{"formula": "polar orthorhombic (Pca21) Hf0.5Zr0.5O2 with Y on 6.25% of the cation sites and F on 3.12% of the anion sites", "case": "cell and ions relaxed to zero stress, single Hf15Zr15Y2O62F2 SQS cell", "xc": "r2SCAN+rVV10", "remark": "not checked against measurements", "Hill-averaged bulk modulus [GPa]": 215, "Hill average of the shear modulus, μ_H [GPa]": 110}
{"formula": "polar orthorhombic (Pca21) HfO2 with uncompensated vacancies on 4.69% of the O sites", "case": "stress-free, Hf32O61 cell", "xc": "r2SCAN+rVV10", "remark": "not checked against measurements", "Hill-averaged bulk modulus [GPa]": 214, "Hill average of the shear modulus, μ_H [GPa]": 117}